Q: What does SevenNet-l3i5 (machine-learned potential) give for Sr2MgWO6 [I4/m] (+0.5% uniaxial strain along [001])?
A: The strain energy E_s is 0.155 meV/atom and the σ (uniaxial, tension positive) is 0.754 GPa.

Task: estimate the MEAM (force field) result for Co6Pd [C2/m, monoclinic] (-1% biaxial strain in the (100) plane).
Answer: strain energy E_s 2.695 meV/atom and average in-plane stress (tensile positive) -3.671 GPa

Task: estimate the GFN1-xTB (tight binding) result for zincblende SnGe (+2.25% shear strain between [110] and [001]).
Answer: strain energy E_s 1.052 meV/atom and shear stress τ 0.569 GPa

Task: estimate the PET-OMat-S (machine-learned potential) result for 51R-SiC [R3m, rhombohedral] (+3% biaxial strain in the (0001) plane).
Answer: strain energy E_s 31.05 meV/atom and average in-plane stress (tensile positive) 14.82 GPa